Computed values

barium carbide (BaC2) (C2/m), cell parameters taken from CaC2 by GGA-PBEsol => theoretical band gap 0.87 eV
Cr8Co (I4/mmm), -2.4% uniaxial strain along [100] by GGA-PBEsol => magnetic moment 0.25 μB/atom
CoCu2 (P-3m1) by GGA-PBEsol => formation energy 0.10 eV/atom
Li7NbO6 (R3) by rVV10 => electron effective mass 2.54 m_e
ordered Ba0.25Ca0.75Se (Imma) by r2SCAN meta-GGA => hole mass (harmonic mean over directions) 0.474 m_e, energy relative to the P4/mmm order -4.041 meV/atom
RhSn (P213) by GGA-PBEsol => density of states within about 0.2 eV of the Fermi level 0.277 states/eV per atom
AgGaTe2 (I-42d), +1% biaxial strain in the (001) plane by HSE06 hybrid DFT => electron effective mass 0.10 m_e
BaFeSeO6 (P312), cell parameters taken from BaFeTeO6 by PET-OMat-S+D3(BJ) (machine-learned potential) => shear modulus (Hill average) 33.55 GPa, Young's modulus (Hill average) 86.48 GPa, elastic constant C11 141.8 GPa, elastic constant C12 68.44 GPa, elastic constant C13 27.60 GPa, elastic constant C33 103.4 GPa